Formula, Space group, System, experimental value, Functional, Calculated bandgap energy [eV]
rock-salt GaN, Fm-3m, -1% uniaxial strain along [001], "unstrained GaN (wurtzite, P63mc): band gap = 3.44 eV (300 K)", sX-LDA, 1.6
BaSr3O8, Imm2, -, -, hybrid DFT (HSE06), 4.3